DD-PBE0 on HSE06 geometries gives Mn on Si's site in 3C-SiC (F-43m) (3C polytype, charge -2, spin 5/2, about Td symmetry, nucleus: C with 4 Si at 1.88 to 1.90 Å, 3.61 Å from the atom with the most spin, mean of 12 alike) an isotropic ¹³C hyperfine coupling a of 0.29 MHz, an axial ¹³C hyperfine coupling b (A∥ = a + 2b) of 0.36 MHz and a net spin on the atom (in its Voronoi cell) of 0.005 electrons.